First-principles data

Task: estimate the optB88-vdW//rev-vdW-DF2 result for cyclo[C(CH₂CH₃)(O)CCCHCHCH](ads) → CH₃CH₂C(O)CCCHCHCH(ads) on Mo(321) (remark: not checked against measurements).
Answer: ΔrE for separately adsorbed species -0.21 eV

Task: estimate the PBE0-D3(BJ)//ωB97X-D3(BJ) result for the gas-phase dissociative electron attachment e⁻ + PH2(OEt) → PH2⁻ + OEt (remark: not checked against measurements; a structure keeps a stray imaginary mode).
Answer: 0 K thermochemical threshold energy 2.02 eV

Q: What does r2SCAN + transition-state theory give for oxygen vacancy in amorphous In–Ga–Zn–O (In:Ga:Zn = 2:3:1) (174-atom supercell, sample 1) (remark: a learned potential made the glass; not checked against measurements)?
A: The log10 of the effective defect diffusivity in cm²/s at 100 °C, Fermi level at the conduction band minimum, including trapping at charge 0 is -23.7, the log10 of the effective defect diffusivity in cm²/s at 200 °C, Fermi level at the conduction band minimum, including trapping at charge 0 is -18.8, the log10 of the effective defect diffusivity in cm²/s at 300 °C, Fermi level at the conduction band minimum, including trapping at charge 0 is -15.7 and the log10 of the effective defect diffusivity in cm²/s at 400 °C, Fermi level at the conduction band minimum, including trapping at charge 0 is -13.5.

Task: estimate the RPBE result for atomic O adsorbed on bare C54-TiSi2(001) (coverage 0.64 per nm²) (remark: the thin slab distorts; the surface is metastable, as it has a lower form).
Answer: shortest adsorbate–surface O–Ti distance 1.90 Å